Task: estimate the r2SCAN meta-GGA result for an In atom (neighbours O at 2.05, 2.08 and 2.11 Å; H at 2.17 Å; nearest metal Zn at 2.68 Å; 1.96 Å from the defect) with the most spin in its sphere at an O vacancy holding one H (charge 0; as H on metal; the missing O was bonded to 2 In, 1 Ga and 1 Zn; nearest metals Ga at 1.8 Å, In at 2.0 Å, In at 2.5 Å, Zn at 2.6 Å and In at 3.2 Å) in low-density amorphous InGaZnO₄ (5.53 g/cm³) (remark: a learned potential made the glass; this form is never the stable one in HSE06).
Answer: net s spin on the atom (in its PAW sphere) 0.132 electrons, net p spin on the atom (in its PAW sphere) 0.093 electrons and net d spin on the atom (in its PAW sphere) 0.005 electrons